We ran DFT (r2SCAN) on the (010) face of N2O3Si3 (Cc) and found that its surface energy is 2.21 J m-2.

We ran DFT (PBEsol) on the (0001) face of Pd2PtRh4 (R-3m) and found that its surface energy is 1.59 J m-2.

We ran r2SCAN+rVV10 on the (100) face of silicon diiodide (Pnma) and found that its surface energy is 0.14 J m-2.

When the (11-20) face of Mo3W5Zr4 (R-3m) is calculated with DFT (r2SCAN), the surface energy is 3.04 J m-2.